First-principles data

- methylated a-SiO2 representing SiOCH, with surface densities of 2.8 nm⁻² for Si-CH3 and 1.4 nm⁻² for OH, reaction O-H* + Ru(tmm)(CO)3 → O-Ru(CO)3(tmm·H)* (Ru(tmm)(CO)3 = tricarbonyl(trimethylenemethane)ruthenium) at a full inhibitor layer of tris(dimethylamino)(methyl)silane (bound by SiMe(NMe2)3 + H* → SiC5H15N2* + C2H7N; 0.7 per nm²), 1.45 nm² cell, gas at 10 Pa: transition-state theory on r2SCAN+rVV10 (remark: not checked against measurements; one patch of a glass that a learned potential made; the slab may have a lower form; with estimated vibrations) log10 of the forward prefactor in s⁻¹ at 250 °C, with the adsorbed state as the initial state 13.1, log k (base 10, k in s⁻¹) for the surface reaction from the adsorbed state at 250 °C -3.8